[optB86b-vdW] Br1 N1 Pa1 [R3̄m]: net spin moment = 0.00 μB/atom
[r²SCAN+rVV10] Ag₃AsS₄ (silver thioarsenate) [Pmn2₁]: conduction-band density of states effective mass = 0.22 m_e, m*_DOS,h = 3.31 m_e, smallest vertical gap to the next band up among states near the conduction band edge = 0.55 eV, lightest principal electron mass = 0.21 m_e, m*e along the heaviest axis = 0.28 m_e, energy separation between the CBM and the opposite-spin conduction band edge = 0.00 eV